DFT-r2SCAN run on RbEr(SeO₃)Cl₂ (P2₁/c) finished: ΔE_f = -2.25 eV/atom
DFT-r2SCAN run on Ti₂Rh₅ZnB₂ (titanium rhodium zinc boride) (P4/mbm) finished: ΔE_f = -0.75 eV/atom
DFT-r2SCAN run on MgZnGa6 (P4/mmm) finished: ΔE_f = 0.05 eV/atom
r²SCAN+rVV10 run on KCeTe2 (R-3m) finished: ΔE_f = -1.67 eV/atom
DFT-r2SCAN run on ZrPd₅Si (zirconium palladium silicide) (P4/mmm) finished: ΔE_f = -0.79 eV/atom
DFT-r2SCAN run on Hf-Fe-In compound Hf₆FeIn₂ (P6̄2m) finished: ΔE_f = -0.19 eV/atom
DFT-r2SCAN run on CaB₂O₄ (Cc) finished: ΔE_f = -2.84 eV/atom [measured: CaB2O4 (Pbcn): formation enthalpy = -2031 kJ/mol (298 K)]
r²SCAN+rVV10 run on C₈H₁₆CuN₂O₅ (Pmmn) finished: ΔE_f = -0.41 eV/atom
DFT-r2SCAN run on NaFeVS3 (P21/m) finished: ΔE_f = -1.07 eV/atom
DFT-r2SCAN run on Ti-W-Ir compound Ti₆WIr₅ (Cmmm) finished: ΔE_f = -0.83 eV/atom
DFT-r2SCAN run on Ta₂RhSi₂ (tantalum rhodium silicide) (C2/m) finished: ΔE_f = -0.68 eV/atom
r²SCAN+rVV10 run on Ag₅InCl₁₂ (silver indium chloride) (P1̄) finished: ΔE_f = -0.77 eV/atom
r²SCAN+U run on CuFeAlO4 (C2221) finished: ΔE_f = -1.97 eV/atom
DFT-r2SCAN run on Y3Pd3Ga2 (Cmcm) finished: ΔE_f = -0.88 eV/atom
r²SCAN+rVV10 run on Fr₂TlYCl₆ (francium thallium yttrium chloride) (Fm3̄m) finished: ΔE_f = -2.28 eV/atom
r²SCAN+rVV10 run on La₆Rh₂IrTe₃ (lanthanum rhodium iridium telluride) (C2/m) finished: ΔE_f = -1.27 eV/atom